MgSO4 (I41/a) by r²SCAN → net magnetic moment 0.0 μB per atom
IrN4F2 (I41/a) by HSE → computed least direct gap 3.23 eV
Cu3Te4 (P-3m1) by r²SCAN+rVV10 → net magnetic moment 0.0 μB per atom
rock-salt LaP (Fm-3m) by HSE → computed least direct gap 0.50 eV, density 5.09 g/cm³ [measured: density = 5.22 g/cm³]